DFT results

[HSE] α-Al2O3 [R-3c], silver at the aluminum position, total magnetic moment 1 μB for q = -1 and 0 μB for q = -2: mass-weighted atomic displacement between the relaxed -1 and -2 charge states = 3.95 amu^½ Å, largest atomic displacement between the -1 and -2 charge states = 0.35 Å
[HISS] monoclinic HfO2 [P21/c], complex of titanium at the hafnium position and nitrogen in an interstitial position, total magnetic moment 1 μB for q = 0 and 0 μB for q = -1 (remark: one charge is never the lowest (negative U)): mass-weighted atomic displacement between the relaxed 0 and -1 charge states = 3.35 amu^½ Å, largest atomic displacement between the 0 and -1 charge states = 0.27 Å
[HSE] interstitial O near the interface of amorphous HfO2 on amorphous In3GaZn2O8, 0.5 Å into the amorphous In3GaZn2O8 from interface 2, bonded to 1 Hf + 1 O + 2 Zn at charge 0, bonded to 2 Hf + 1 Zn at charge -2 (remark: one site in one model; the glass itself may hold the carrier; includes a wider rearrangement of the stack; the defect moves or rebonds away from this site; this method missed its lab check; includes rebonding): ΔQ between the relaxed geometries of charge states 0 and -2 = 24.1 amu^½ Å
[HISS] alpha-quartz SiO2 [P3221], C on O's site next to a vacancy of O, net spin 1 μB at charge +3 and 0 μB at charge +2, in a metastable form at charge +2 (remark: one charge is never the lowest (negative U); a lower electronic state was found; the pair isn't bound at some charges; an unsure charge correction): mass-weighted atomic displacement between the relaxed +3 and +2 charge states = 11.08 amu^½ Å, largest atomic displacement between the +3 and +2 charge states = 1.03 Å
[DD-r²SCAN] beta-Ga2O3 [C2/m], K on Ga's site, on the Ga site with 6 O neighbours at a mean 2.00 Å, net spin 0 μB at charge 0 and 1 μB at charge -1 (remark: one charge is never the lowest (negative U)): mass-weighted atomic displacement between the relaxed 0 and -1 charge states = 5.34 amu^½ Å, largest atomic displacement between the 0 and -1 charge states = 0.63 Å
[DD-r²SCAN] 3C-GaP, hydrogen in an interstitial position, total magnetization (μB): 0 for q = +1, 1 for q = 0, metastable minimum for q = 0 (remark: one charge is never the lowest (negative U)): mass-weighted atomic displacement between the relaxed +1 and 0 charge states = 2.24 amu^½ Å, largest atomic displacement between the +1 and 0 charge states = 0.20 Å
[HSE] an O vacancy near the interface of SiO2 on relaxed Si0.25Ge0.75(001), 1.6 Å into the amorphous SiO2 from interface 2, at a site bonded to 2 Si (remark: one site in one model; one charge is only metastable; this method missed its lab check; includes rebonding): ΔQ between the relaxed geometries of charge states +2 and 0 = 18.3 amu^½ Å
[DD-r²SCAN] bixbyite In2O3 [Ia-3], Re on In's site, on the In site with 6 O neighbours at a mean 2.19 Å, net spin 1 μB at charge +3 and 2 μB at charge +2: mass-weighted atomic displacement between the relaxed +3 and +2 charge states = 2.20 amu^½ Å, largest atomic displacement between the +3 and +2 charge states = 0.18 Å
[HISS] cubic diamond (C), substitutional sulfur, total magnetic moment 0 μB for q = +2 and 1 μB for q = +1: mass-weighted atomic displacement between the relaxed +2 and +1 charge states = 0.97 amu^½ Å, largest atomic displacement between the +2 and +1 charge states = 0.15 Å
[HSE] H interstitial near the interface between HfO2 and In-terminated InAs(001), 1.3 Å into the InAs from interface 1, the upper cation-terminated (001) face of InAs against HfO2, bonded to 1 O at charge +1, bonded to 1 O at charge -1 (remark: one site in one model; one charge is only metastable; the H stays a proton, with its electrons on the stack's own atoms; its depth differs with its charge; this method missed its lab check; includes rebonding): ΔQ between the relaxed geometries of charge states +1 and -1 = 23.9 amu^½ Å
[HSE] interstitial H near the interface of nitrided SiO2 on Si(110), 9.4 Å from interface 1 into the Si, q = +1: bonded to 2 Si, q = -1: bonded to 1 Si (remark: one site in one model; its depth differs with its charge; this method missed its lab check; includes rebonding): ΔQ between the relaxed geometries of charge states +1 and -1 = 5.1 amu^½ Å
[HSE] an N vacancy near the interface of SiO2 on Si3N4, 1.1 Å into the amorphous SiO2 from interface 1, at a site bonded to 3 Si (remark: one site in one model; the defect moves or rebonds away from this site; its rebonding leaves an atom further out short of a bond; not converged with the cell's size; this method missed its lab check): ΔQ between the relaxed geometries of charge states 0 and -1 = 2.3 amu^½ Å
[HSE] monoclinic ZrO2 [P21/c], N on O's site, on the O site with 3 Zr neighbours at a mean 2.09 Å, net spin 0 μB at charge +3 and 1 μB at charge +2, in a metastable form at charge +3 (remark: one charge is never the lowest (negative U); a lower electronic state was found): mass-weighted atomic displacement between the relaxed +3 and +2 charge states = 2.46 amu^½ Å, largest atomic displacement between the +3 and +2 charge states = 0.25 Å
[HISS] wurtzite GaN [P63mc], complex of aluminum at the gallium position and a gallium monovacancy, total magnetic moment 2 μB for q = -1 and 1 μB for q = -2: mass-weighted atomic displacement between the relaxed -1 and -2 charge states = 1.68 amu^½ Å, largest atomic displacement between the -1 and -2 charge states = 0.10 Å
[HISS] InGaZnO4 [P2/m], Si on Ga's site next to a vacancy of In, with its cations ordered, on the In site with 6 O neighbours at a mean 2.19 Å, net spin 1 μB at charge +1 and 2 μB at charge 0, in a metastable form at charge +1 and 0 (remark: the same atoms are lower as another defect; may be a broken-symmetry spin state; one charge is never the lowest (negative U)): mass-weighted atomic displacement between the relaxed +1 and 0 charge states = 3.52 amu^½ Å, largest atomic displacement between the +1 and 0 charge states = 0.21 Å
[HSE] hydrogen interstitial near the heterointerface of an amorphous La2O3 film on amorphous SiO2, a-La2O3 side, 5.5 Å from interface 1, nearest neighbors 1 La and 1 O (q = +2), 4 La (q = -1) (remark: one site in one model; includes a wider rearrangement of the stack; not converged with the cell's size; its depth differs with its charge; this method missed its lab check; includes rebonding): ΔQ between the relaxed geometries of charge states +1 and -1 = 28.9 amu^½ Å
[DD-r²SCAN] diamond cubic Si, complex of substitutional nitrogen and carbon in an interstitial position, total magnetic moment 0 μB for q = +1 and 1 μB for q = 0: mass-weighted atomic displacement between the relaxed +1 and 0 charge states = 1.75 amu^½ Å, largest atomic displacement between the +1 and 0 charge states = 0.31 Å
[r²SCAN] rhombohedral AlLaO3, aluminum monovacancy, total magnetic moment 1 μB for q = -2 and 0 μB for q = -3 (remark: one charge is never the lowest (negative U)): mass-weighted atomic displacement between the relaxed -2 and -3 charge states = 1.13 amu^½ Å, largest atomic displacement between the -2 and -3 charge states = 0.04 Å
[HSE] interstitial H near the interface of amorphous Y2O3 on amorphous SiO2, 2.0 Å into the amorphous SiO2 from interface 1, bonded to 1 O at charge +1, bonded to 1 Si at charge -1 (remark: one site in one model; includes a wider rearrangement of the stack; not converged with the cell's size; this method missed its lab check; includes rebonding): ΔQ between the relaxed geometries of charge states +1 and -1 = 18.6 amu^½ Å
[HSE] O vacancy near the SiO2/polar-Al0.25Ga0.75N interfaces, 1.4 Å into a-SiO2 from interface 1, where SiO2 meets the metal-polar (0001) face of Al0.25Ga0.75N, neighbours: 1 Ga, 2 Si (remark: one site in one model; includes a wider rearrangement of the stack; not converged with the cell's size; this method missed its lab check; includes rebonding): ΔQ between the relaxed geometries of charge states 0 and -2 = 10.9 amu^½ Å
[HSE06+D3(BJ)] interstitial H near the interface of amorphous Al2O3 on SnO(001), amorphous Al2O3 layer, 0.4 Å away from interface 1, bonded to 1 oxygen when the charge is +1 and to 1 tin when it is -1 (remark: one site in one model; one charge is only metastable; its depth differs with its charge; this method missed its lab check; includes rebonding): ΔQ between the relaxed geometries of charge states +1 and -1 = 15.0 amu^½ Å
[HISS] cassiterite (SnO2), calcium at the tin position, total magnetic moment 1 μB for q = -1 and 0 μB for q = -2: mass-weighted atomic displacement between the relaxed -1 and -2 charge states = 3.21 amu^½ Å, largest atomic displacement between the -1 and -2 charge states = 0.17 Å
[r²SCAN] wurtzite BeO [P63mc], oxygen monovacancy, total magnetic moment 0 μB for q = 0 and 1 μB for q = -1 (remark: one charge is never the lowest (negative U)): mass-weighted atomic displacement between the relaxed 0 and -1 charge states = 1.36 amu^½ Å, largest atomic displacement between the 0 and -1 charge states = 0.19 Å
[HSE] interstitial H near the Si3N4/Si(111) interface, 0.3 Å into Si from interface 1, 1 N bond(s) at q = +1, 1 Si bond(s) at q = -1 (remark: one site in one model; one charge is only metastable; its depth differs with its charge; this method missed its lab check; includes rebonding): ΔQ between the relaxed geometries of charge states +1 and -1 = 9.7 amu^½ Å
[HSE] cubic Sc2O3, nitrogen at the oxygen position, total magnetization (μB): 1 for q = +4, 2 for q = +3, metastable minimum for q = +4 (remark: may be a broken-symmetry spin state; one charge is never the lowest (negative U); an unsure charge correction; one charge would lose its carrier to a band): mass-weighted atomic displacement between the relaxed +4 and +3 charge states = 2.11 amu^½ Å, largest atomic displacement between the +4 and +3 charge states = 0.24 Å
[r²SCAN] w-AlN, complex of germanium at the aluminum position and a nitrogen monovacancy, total magnetic moment 1 μB for q = +1 and 0 μB for q = 0: mass-weighted atomic displacement between the relaxed +1 and 0 charge states = 1.68 amu^½ Å, largest atomic displacement between the +1 and 0 charge states = 0.14 Å
[HSE] beta-Si3N4, complex of oxygen in an interstitial position and oxygen in an interstitial position, total magnetization (μB): 0 for q = 0, 1 for q = -1, metastable minimum for q = -1: mass-weighted atomic displacement between the relaxed 0 and -1 charge states = 2.75 amu^½ Å, largest atomic displacement between the 0 and -1 charge states = 0.43 Å
[r²SCAN] hafnon (HfSiO4), copper at the hafnium position, total magnetic moment 1 μB for q = -2 and 0 μB for q = -3: mass-weighted atomic displacement between the relaxed -2 and -3 charge states = 2.16 amu^½ Å, largest atomic displacement between the -2 and -3 charge states = 0.12 Å
[HSE] 4H-SiC, complex of chlorine at the carbon position and hydrogen in an interstitial position, at the h site of C, total magnetic moment 0 μ_B for q = 0 and 1 μ_B for q = -1 (remark: depends on the cell's size): mass-weighted atomic displacement between the relaxed 0 and -1 charge states = 1.46 amu^½ Å, largest atomic displacement between the 0 and -1 charge states = 0.25 Å
[DD-r²SCAN] rutile TiO2, cobalt at the titanium position, total magnetization (μB): 1 for q = 0, 2 for q = -1, metastable minimum for q = -1 (remark: the same atoms are lower as another defect; a lower electronic state was found; depends on the cell's size): mass-weighted atomic displacement between the relaxed 0 and -1 charge states = 2.89 amu^½ Å, largest atomic displacement between the 0 and -1 charge states = 0.17 Å
[r²SCAN] ZB GaAs, complex of carbon at the arsenic position and an arsenic monovacancy, total magnetization (μB): 0 for q = 0, 1 for q = -1, metastable minimum for q = 0 (remark: one charge is never the lowest (negative U)): mass-weighted atomic displacement between the relaxed 0 and -1 charge states = 5.32 amu^½ Å, largest atomic displacement between the 0 and -1 charge states = 0.58 Å
[HSE] interstitial O near the interface of amorphous Al2O3 on amorphous SiO2, 2.0 Å into the amorphous Al2O3 from interface 1, bonded to 3 Al at charge +2, bonded to 4 Al at charge -2 (remark: one site in one model; includes a wider rearrangement of the stack; the defect moves or rebonds away from this site; not converged with the cell's size; an unsure charge correction; this method missed its lab check; includes rebonding): ΔQ between the relaxed geometries of charge states +1 and -2 = 32.2 amu^½ Å